Task: estimate the r²SCAN result for Pd5ZnAl6 in P2/m.
Answer: ε_2 at 3 eV excluding the intraband (Drude) term 11 and ε_2 at 5 eV excluding the intraband (Drude) term 5.8

Task: estimate the r²SCAN result for intermetallic NiRuAl2 in Fm-3m.
Answer: ε_2 at 3 eV excluding the intraband (Drude) term 11 and ε_2 at 5 eV excluding the intraband (Drude) term 5.0

Task: estimate the r²SCAN result for Y2Pt3AgSi4 (yttrium platinum silver silicide) in P-4m2.
Answer: ε_2 at 3 eV excluding the intraband (Drude) term 11 and ε_2 at 5 eV excluding the intraband (Drude) term 8.3

Task: estimate the r²SCAN result for Mg8Ag6Sn in R-3.
Answer: ε_2 at 3 eV excluding the intraband (Drude) term 9.1 and ε_2 at 5 eV excluding the intraband (Drude) term 2.4